Computed values

HSE06 hybrid DFT run on baddeleyite (ZrO2), O vacancy defect adjacent to C at the O position, charge -1, spin 1/2, on the O site with 4 Zr at a mean 2.21 Å and the O site with 3 Zr at a mean 2.09 Å, about C1 symmetry, nucleus: Zr with 7 O at 2.06 to 2.28 Å, 3.39 Å from the atom with the most spin (remark: hardly checked against measurements for such a metal; the orbital term is left out, and may be large; the isotropic part lacks core polarization) finished: ⁹¹Zr dipolar hyperfine term T (A∥ = a_iso + 2T) = -0.45 MHz
HSE06 hybrid DFT run on ordered Hf0.5Zr0.5O2 in Pc, monoclinic, N interstitial defect, polar orthorhombic phase, Hf and Zr in alternate (001) planes, charge +2, spin 1/2, about C1 symmetry, nucleus: Zr with 6 O at 2.06 to 2.25 Å and 1 N at 2.16 Å, 2.16 Å from the atom with the most spin (remark: the isotropic part lacks core polarization) finished: ⁹¹Zr dipolar hyperfine term T (A∥ = a_iso + 2T) = -0.54 MHz